DFT results

B on Si's site with added H near the interface of HfO2 on Si(001) (0.0 Å into the amorphous HfO2 from interface 1, the upper (001) face of Si against HfO2) was studied in TASK (remark: one site in one model; one charge is only metastable; the passivant doesn't stay bonded at the defect; the same calculation in HSE06 missed its lab check), where its Et − Ev (0/-1), Si equals 2.00 eV and its Et − Ev (0/-2), Si equals 1.04 eV.

Within r2SCAN, H_i in the interfacial region of Si3N4 on Si(111) (4.1 Å into Si, measured from interface 2, 2 Si bonds (q = +1), 1 Si bonds (q = -1)) (remark: one site in one model; one charge is only metastable; its depth differs with its charge; the same calculation in HSE06 missed its lab check) is found to have an Et − Ev (0/-1), Si of 0.80 eV.

Within TASK, a complex of hydrogen with silicon-site sulfur close to where Si4O5N2 meets (001)-oriented Si (2.9 Å deep in Si, measured from interface 1) (remark: one site in one model; the same calculation in HSE06 missed its lab check) is found to have an Et − Ev (+1/0), Si of 0.86 eV.

interstitial hydrogen close to the interface of SiO2 with the (001) face of silicon (model 2) (1.1 Å into Si, measured from interface 1, 2 Si bonds (q = +1), 1 Si bonds (q = -1)) was studied in r2SCAN (remark: one site in one model; a metastable level in HSE06; includes a wider rearrangement of the stack; the same calculation in HSE06 missed its lab check), where its Et − Ev (+1/0), Si equals 0.56 eV.